Compound	Space group	Functional	Electrical resistivity at 300 K [μΩ-cm]
Ru2NaP2	I4/mmm, no. 139	PBEsol	29.2
ordered Rb0.5K0.5Cu2Si	R-3m, no. 166	PBEsol	18.1
Ag3RuSc2	P4/mmm, no. 123	r2SCAN	10.8
Pt2InBi	P-6m2	r2SCAN	11.7
RuZr6Sb2	P-62m, no. 189	r2SCAN	123.1
Au3AgSc	Cm, no. 8	r2SCAN	11.2
Sc4CS3	R-3m, no. 166	PBEsol	29.6
Mg2LaSi2	P4/mmm, no. 123	r2SCAN	21.0
AlRh2Li	Fm-3m, no. 225	r2SCAN	5.0
MgRh4Al3	Im-3m	PBEsol	3.0
PbPd4Li3	P4/mmm, no. 123	PBEsol	7.7
Tl2Pd3Se2	R-3m, no. 166	r2SCAN	79.1